Calculated properties

compound	space group	system	method	remark	formation energy [eV]
Fe9PtPdNi	Pm	neutral Fe vacancy (next to 8 Fe, 2 Ni, 1 Pd and 1 Pt), 24-atom cell, from the pure elements	vdW-DF2	doubtful: it includes the strain energy of another functional's geometry	0.57
Ir3Al4	R-3m	neutral Al vacancy (11-fold site), 28-atom cell, Al-rich	PET-OMat-S (machine-learned potential)	-	3.62